Calculated properties

[r²SCAN] Zr2O(AsO4)2 (space group C2/m): net moment = 0.00 μB per atom
[r²SCAN] V6PdGa (space group No. 200): net moment = 0.00 μB per atom
[r²SCAN] Ni2PtSi4 (space group R-3m): net moment = 0.00 μB per atom
[r²SCAN] TbFe6Ga6 (space group No. 71) (remark: 4f moments left out): net moment = 1.01 μB per atom
[r²SCAN] Ag2AsSe3 (space group No. 2): net moment = 0.00 μB per atom
[r²SCAN] NbSn (space group No. 194): net moment = 0.00 μB per atom
[r²SCAN] YGa6 (space group No. 125): net moment = 0.00 μB per atom
[r²SCAN] Y2O2(O2) (space group P-3m1): net moment = 0.00 μB per atom
[r²SCAN] Zr2Te3 (space group P-31c): net moment = 0.00 μB per atom
[r²SCAN] Zr3Ag4 (space group No. 139) (remark: the magnetic order is undecided): net moment = 0.00 μB per atom
[r2SCANh] CaMg2Ga2N4 (space group Cm): net moment = 0.00 μB per atom
[HSE06] MgFe2PdO6 (space group No. 146): net moment = 0.00 μB per atom
[r2SCAN+U] KCuMg3V3O12 (space group No. 15): net moment = 0.00 μB per atom
[r2SCAN+rVV10] BiSb3S6 (space group No. 31): net moment = 0.00 μB per atom
[HSE06] KGaTe2 (space group No. 122): net moment = 0.00 μB per atom
[PBEsol] Ti2AlSi3 (space group No. 38): net moment = 0.00 μB per atom